Simulation summary

SrBeF4 (No. 14), temperature: 300 | r²SCAN | maximum directional lattice thermal conductivity at 300 K from the Boltzmann transport equation with r2SCAN 1.31 W m⁻¹ K⁻¹ | Tr(κ_L)/3 of the isotopically pure material at 300 K (BTE, r2SCAN functional) 1.25 W m⁻¹ K⁻¹ | four-phonon contribution to the total scattering rate of heat-carrying phonons at 300 K (BTE, r2SCAN) 17 % | thermal-conductivity-weighted median phonon mean free path at 300 K from r2SCAN BTE calculations 4.4 nm | κ_lat along the a axis at 300 K from the phonon Boltzmann equation in r2SCAN 1.28 W m⁻¹ K⁻¹ | κ_L along b at 300 K (r2SCAN, phonon BTE) 1.23 W m⁻¹ K⁻¹
HfGe3 (No. 63) | DFT-LDA | cell volume per atom 17.2 Å³/atom
YTeBr (Pmmn) | r2SCAN+D4 | density 4.66 g/cc | energy relative to the most stable decomposition products 18 meV per atom
LaAuO2 (No. 194) | G₀W₀@r2SCAN | minimum direct G0W0 band gap (r2SCAN starting point) 4.18 eV | difference between the direct and fundamental band gaps (G0W0 from r2SCAN) 0.09 eV